Fe2Ni (space group I4/mmm), +0.8% biaxial strain in the (001) plane by GGA-PBE => relative change in the (001) interplanar spacing -0.714 %
tetragonal In$_{2}$SbBi (space group P4mm), (001) plane strained biaxially by +2.25% by PBE+D3(BJ) => relative change in the (001) interplanar spacing -3.113 %
tetragonal Sr$_{2}$RuNbO$_{6}$ (strontium ruthenium niobium oxide) (space group I4/m), (001) plane strained biaxially by +1.5% by GGA-PBEsol => relative change in the (001) interplanar spacing -0.883 %
tetragonal CdHgBr$_{4}$ (cadmium mercury bromide) (space group P$\bar{4}$m2), (001) plane strained biaxially by +0.75% by PBE+D3(BJ) => relative change in the (001) interplanar spacing -1.231 %
LuOI (space group P4/nmm), +2% biaxial strain in the (001) plane by PBE+D3(BJ) => relative change in the (001) interplanar spacing -1.501 %
tetragonal ZrSiS (space group P4/nmm), (001) plane strained biaxially by -1% by LDA => relative change in the (001) interplanar spacing 0.695 %
HfZrO4 (space group P-4m2), -2.25% biaxial strain in the (001) plane by GGA-PBE => relative change in the (001) interplanar spacing 1.117 %
tetragonal ZnAg$_{2}$GeS$_{4}$ (space group I$\bar{4}$), (001) plane strained biaxially by -0.75% by LDA => relative change in the (001) interplanar spacing 1.116 %
tetragonal Si$_{2}$GeSn (space group P$\bar{4}$m2), (001) plane strained biaxially by -1.2% by LDA => relative change in the (001) interplanar spacing 0.993 %
SnRuBa2O6 (space group P4/mmm), -1% biaxial strain in the (001) plane by GGA-PBEsol => relative change in the (001) interplanar spacing 0.642 %
MnS (space group I-4m2), -0.75% biaxial strain in the (001) plane by GGA-PBE => relative change in the (001) interplanar spacing 1.037 %
tetragonal NbV$_{4}$Si$_{3}$ (niobium vanadium silicide) (space group I4/mcm), (001) plane strained biaxially by +3.6% by r²SCAN => relative change in the (001) interplanar spacing -2.145 %
tetragonal Hf$_{2}$SiN$_{4}$ (space group I$\bar{4}$2d), (001) plane strained biaxially by -2.4% by GGA-PBE => relative change in the (001) interplanar spacing 1.958 %
tetragonal TaSbV$_{2}$O$_{10}$ (space group P4), (001) plane strained biaxially by +0.8% by GGA-PBEsol => relative change in the (001) interplanar spacing -0.117 %
WMoO6 (space group P4cc), -1% biaxial strain in the (001) plane by GGA-PBEsol => relative change in the (001) interplanar spacing 0.384 %
WTiO4 (space group I-4m2), +3% biaxial strain in the (001) plane by r²SCAN => relative change in the (001) interplanar spacing -1.055 %